Calculated properties

When unstrained MnO (Fm-3m) is measured, the ordered moment is 4.8 μB (for Mn). manganese(II) oxide (MnO) (space group #36) (-3% biaxial strain in the (001) plane) was studied in r2SCAN, where its highest zone-centre vibration of the computed cell equals 531.2 cm⁻¹, its largest spin moment on one atom equals 4.029 μB, its energy relative to the unstrained cell equals 9.341 meV/atom and its mean in-plane stress, positive in tension equals -3.887 GPa.